Calculated properties

Crystal	Symmetry	Functional	Result
intermetallic NbMnGa	I4mm	GGA-PBEsol	formation energy from the elements -0.1 eV atom⁻¹
Al3GaN4 (aluminum gallium nitride)	P63mc	r²SCAN	volume 11 Å³ per atom
SrZn2GaGe (strontium zinc gallium germanide)	Fmm2	vdW-DF3-opt2	density of states N(E) averaged over approximately E_F ± 0.4 eV 0.240 states/eV per atom
intermetallic ZrPtZn	P-62m	HSE06	density of states N(E) averaged over approximately E_F ± 0.4 eV 0.513 states/eV per atom